DFT results

rhombohedral Ga6AsSb5 (R3)
functional: PET-OMAD-S (machine-learned potential)
lowest optical phonon at the zone centre (negative if imaginary): 42.28 cm⁻¹

triclinic C7H10Se5 (P1)
functional: rVV10
lowest optical phonon at the zone centre (negative if imaginary): 28.90 cm⁻¹

MgCdHg2Te4 (I-42m)
functional: PET-MAD-S 1.6+D3(BJ) (machine-learned potential)
lowest optical phonon at the zone centre (negative if imaginary): 22.60 cm⁻¹

monoclinic MoPt2TeSe5 (Cm)
functional: GGA-PBEsol
lowest optical phonon at the zone centre (negative if imaginary): 69.47 cm⁻¹

orthorhombic SnSc2Se (Cmcm)
functional: PET-MAD-S 1.6 (machine-learned potential)
lowest optical phonon at the zone centre (negative if imaginary): 39.89 cm⁻¹

trigonal NiCo2TiSi5 (P3m1)
functional: MACE-MPA-0 (machine-learned potential)
lowest optical phonon at the zone centre (negative if imaginary): 69.64 cm⁻¹

trigonal TaHfYO6 (P-31c)
functional: SOGGA11
lowest optical phonon at the zone centre (negative if imaginary): 66.60 cm⁻¹

rhombohedral C3I3N3 (R-3c)
functional: rVV10
lowest optical phonon at the zone centre (negative if imaginary): 16.69 cm⁻¹